Calculated properties

| Crystal | System | Theory | Remark | ΔE$_B$(Si 2p) w.r.t. perfect bulk (initial-state approx., 1 atom, 1.1 Å from defect center) [eV] | ΔE$_B$(Si 2p) w.r.t. perfect bulk (initial-state approx., 1 atom, 1.7 Å from defect center) [eV] | Initial-state contribution to the Si 2p XPS binding-energy shift from the pristine crystal, averaged over 2 atoms 3.0 Å from the defect centre [eV] | Initial-state contribution to the Si 2p XPS binding-energy shift from the pristine crystal, averaged over 2 atoms 3.3 Å from the defect centre [eV] | Initial-state contribution to the Si 2p XPS binding-energy shift from the pristine crystal, averaged over 2 atoms 3.5 Å from the defect centre [eV] | ΔE$_B$(Si 2p) w.r.t. perfect bulk (initial-state approx., 1 atom, 3.7 Å from defect center) [eV] |
|---|---|---|---|---|---|---|---|---|---|
| silicon | Ga$_{\mathrm{Si}}$–C$_{\mathrm{i}}$ center, q = -1 | r²SCAN | such values missed their lab check; one k-point can split like atoms by about 0.3 eV; the frozen core may make Si's shifts 10 to 20% too large | -0.22 | -0.12 | -0.39 | -0.36 | -0.59 | -0.43 |